Task: estimate the DFT (PBEsol) result for Ni1 P3 Si2 in Imm2.
Answer: average linear CTE at 300 K from full quasi-harmonic PBEsol calculations 3.4 ×10⁻⁶ K⁻¹ and proportion of the positive thermal expansion contribution cancelled by negative-Grüneisen phonons at 300 K in PBEsol 36 %

Task: estimate the r2SCAN meta-GGA result for As2 Ca1 Mn2 in I4/mmm.
Answer: net spin moment 0.00 Bohr magnetons per atom

Q: What does r2SCAN meta-GGA give for Na12MgTe3F8 in I-43m?
A: The ΔEf is -2.33 eV atom⁻¹.

Task: estimate the r2SCAN meta-GGA result for Be1 H4 Li2 in I-4.
Answer: electronic dielectric permittivity εel (r2SCAN meta-GGA) 2.87

Q: What does r2SCAN meta-GGA give for Hf1 Mo1 Si1 in Pnma (species: O2)?
A: The exothermicity of the O2 uptake reaction is 10.14 eV per molecule and the first-step O2 uptake by mass is 5.9 %.

Q: What does DFT (PBEsol) give for Cu4 Na3 Se4 in P2/m?
A: The cell volume per atom is 19.4 Å3/atom.

Task: estimate the r2SCAN+rVV10 result for Cl1 F1 Sn1 in Pnma.
Answer: ΔEf -1.86 eV atom⁻¹

Q: What does DD-r2SCANH with spin-orbit coupling give for Cs1 H1 S1 in I4/m?
A: The DD-r2SCANH minimum direct gap minus fundamental gap is 0.00 eV.